Calculated properties

We ran PBEsol + Kubo-Greenwood on arsenic atoms randomly occupying aluminum lattice sites in aluminum in Fm-3m (12.0 per 100 lattice sites, atoms at rest, averaged over directions) and found that its ρ0 is 18.3 μΩ cm and its specific residual resistivity of the defects ρ0/c is 1.5 μΩ cm per % of sites. When O-site N with added H close to the a-Al2O3/a-In3GaZn2O8 interface (0.1 Å into the amorphous In3GaZn2O8 from interface 1) is calculated with r²SCAN (remark: one site in one model; one charge is only metastable; the glass itself may hold the carrier; the passivant doesn't stay bonded at the defect; includes a wider rearrangement of the stack; its depth differs with its charge; the same calculation in HSE06 missed its lab check), the Fermi level above the amorphous In3GaZn2O8 VBM at which charge states +4 and +3 have equal formation energy is 1.67 eV. When an In atom (neighbours O at 2.15, 2.16, 2.16 and 2.23 Å; H at 1.68 Å; nearest metal Ga at 2.87 Å; 1.68 Å from the defect) at an O vacancy holding one H (charge -1; as H on metal; the missing O was bonded to 1 In and 2 Ga; nearest metals Ga at 1.4 Å, Ga at 1.6 Å, In at 2.4 Å, Ga at 2.9 Å and Ga at 3.4 Å) in amorphous InGaO_x (In/Ga = 1/5) is calculated with r²SCAN (remark: such values missed their lab check, which had only other elements; a learned potential made the glass; metals trap two of the electrons, and in HSE06 such forms are almost never as stable as charge +1), the C_Q(¹¹⁵In) is -384 MHz and the ηQ is 0.28. We ran HSE06 (partly with r2SCAN force constants) + T-matrix and Boltzmann transport on Ir on Ge's site in diamond-cubic Ge in Fd-3m (neutral, 1 unpaired electron, 1e20 defects/cm³) (remark: the same calculation in r2SCAN missed its lab check; leaves out scattering by the defect's spin or reorientation; from a small supercell, whose images affect the defect strongly) and found that its relative reduction in κph (300 K) is 55 % and its 300 K thermal resistivity rise due to defects is 19 m K/kW. When an O atom (neighbours Zn at 1.95 Å (which has 4 O), Zn at 1.96 Å (4 O), Zn at 1.96 Å (4 O), Zn at 2.01 Å (4 O)) in amorphous In-Zn oxide (In:Zn = 1:5) (defect-free, quenched sample 4, 1 eV broadening, energy scale calibrated to ZnO's measured peak) is calculated with LAK with a full core hole on r2SCAN geometries (remark: such values missed their lab check; a learned potential made the glass), the O K-edge absorption onset at a cross section of 0.25 Mb is 532.09 eV, the O K-edge XAS intensity-weighted average energy (IWAE, 528–548 eV) is 538.54 eV, the O K-edge NEXAFS peak position (1st of 3) is 535.3 eV, the O K-edge XAS peak position (peak 2 of 3) is 543.1 eV and the O K-edge absorption peak energy (3rd of 3 peaks) is 546.4 eV. When the oxidation of the Si-Si bond in the silicon cluster model SiHF2-SiH3 by aqueous H2O2/NH3 (3 further explicit waters, etchant at 1 mol/L, its parts already together, multistep oxidation) is calculated with DLPNO-CCSD(T)/CBS//B3LYP-D4 plus ωB97M-V/SMD solvation (remark: this method missed its lab check; the change with temperature is unreliable), the log₁₀(k_TST/s⁻¹) per bond (80 °C, [preassociated etchant] = 1 M) is 5.9. We ran G0W0@ωB97X-D3(BJ)//ωB97X-D3(BJ) on gaseous TaH3 (name: tantalum trihydride) (remark: not checked against measurements) and found that its negative of the energy of occupied level 1 relative to vacuum, counted from the highest, degenerate levels grouped is 7.7 eV, its negative of the energy of occupied level 2 relative to vacuum, counted from the highest, degenerate levels grouped is 8.3 eV, its negative of the energy of occupied level 3 relative to vacuum, counted from the highest, degenerate levels grouped is 11.0 eV, its negative of the energy of occupied level 4 relative to vacuum, counted from the highest, degenerate levels grouped is 11.1 eV and its negative of the energy of occupied level 5 relative to vacuum, counted from the highest, degenerate levels grouped is 12.6 eV. We ran rev-vdW-DF2 on AlH2(CH3) adsorbed on Al/Ru-terminated RuAl(110) (remark: a bond is so stretched that an adsorbate may be little more than its pieces) and found that its shortest Al–Ru bond length between adsorbate and surface is 2.47 Å, its minimum Al(ads)-Al(surf) bond distance is 2.92 Å, its shortest H–Ru bond length between adsorbate and surface is 1.66 Å, its internal Al-C bond length of the adsorbate is 1.95 Å, its internal C-H bond length of the adsorbate is 1.10 Å and its internal Al-H bond length of the adsorbate is 2.02 Å.